- AlCl3/β-Si3N4(0001) (clean surface), coverage 0.67 per nm², intact: RPA+rSE@PBEsol//r2SCAN+rVV10 (remark: not checked against measurements; counts from the monomer, though the vapour can be largely dimers; the surface is metastable, as it has a lower form; at best metastable, as a reacted form is lower in r2SCAN+rVV10) energy of adsorption, negative when adsorption is favorable -3.97 eV